Calculated properties

Calculations on the surface reaction CH$_{3}$C(C)C(CH$_{2}$)O_ads → CH$_{3}$C(C)C(CH)O_ads + H_ads on single-crystal Ru(0001) with harmonic transition-state theory on optB88-vdW//rev-vdW-DF2 (remark: the same calculation in rev-vdW-DF2 missed its lab check on barriers) yield a 200 °C forward rate constant, log10(k/s⁻¹) of 5.6, a 300 °C forward rate constant, log10(k/s⁻¹) of 6.9, a 400 °C forward rate constant, log10(k/s⁻¹) of 7.9 and a log10(k$_{rev}$/s⁻¹) at 300 °C, per site at unit coverages of 6.2.